DFT results

Mg$_{5}$Ga$_{2}$Pb (space group I4/mcm)
functional: r²SCAN
volume per atom: 22.1 Å3/atom

MgPt2Te6 (space group P-3m1)
functional: rev-vdW-DF2
calculated density: 8.39 g/cc
decomposition energy ΔE$_{d}$ (compound minus competing phases): 62 meV per atom
total DOS at the Fermi energy: 0.50 per eV per atom

sodium hydride (space group F$\bar{4}$3m)
functional: HSE
calculated smallest direct band-gap energy E$_{g}$,dir: 5.40 eV

Mg$_{2}$IrH$_{3}$ (space group P4/mmm)
functional: r²SCAN
volume per atom: 11.2 Å3/atom

Li$_{2}$CuAl (space group F$\bar{4}$3m)
functional: PBEsol with the coupling to phonons
linear specific heat coefficient: 4.10 mJ/(mol K²)

Pd$_{5}$ZnSe (space group P4/mmm)
functional: r²SCAN
calculated density: 10.26 g/cc
decomposition energy ΔE$_{d}$ (compound minus competing phases): -15 meV per atom
atomisation energy per atom: 3.84 eV/atom
total DOS at the Fermi energy: 0.26 per eV per atom

RbAlBr$_{4}$ (space group I4$_{1}$/a)
functional: r²SCAN
ΔH$_{f}$: -1.59 eV/atom

spinel magnesium indium selenide
functional: DD-RSH-CAM with spin-orbit coupling
calculated DD-RSH-CAM minimum direct gap minus fundamental gap: 0.00 eV

Ca$_{2}$Po$_{5}$Te (space group P4/mmm)
functional: r2SCAN, from the optical spectrum
ħω_p (Drude): 7.11 eV

Ti2TaRe (space group I4/mmm)
functional: r²SCAN
volume per atom: 16.4 Å3/atom

Ba(SeH)$_{2}$ (space group C2/c)
functional: HSE
calculated band gap: 3.36 eV

CdSbSe2I (space group C2/m)
functional: r²SCAN
calculated density: 5.80 g/cc
decomposition energy ΔE$_{d}$ (compound minus competing phases): 15 meV per atom
atomisation energy per atom: 2.49 eV/atom

Be$_{4}$Al$_{3}$B$_{4}$ (space group I4/mmm)
functional: r²SCAN
calculated density: 2.76 g/cc
decomposition energy ΔE$_{d}$ (compound minus competing phases): 100 meV per atom
atomisation energy per atom: 4.60 eV/atom
total DOS at the Fermi energy: 0.14 per eV per atom

Li$_{2}$Al$_{2}$SiS$_{6}$ (space group Cc)
functional: HSE
calculated band gap: 4.48 eV

NaGeBr$_{3}$ (space group R3c)
functional: DD-r2SCANH with spin-orbit coupling
calculated band gap: 4.05 eV

bismuth oxysulfide (space group Cmce)
functional: r2SCAN, of the electrons alone, at long wavelengths
birefringence magnitude: 0.279
n: 3.095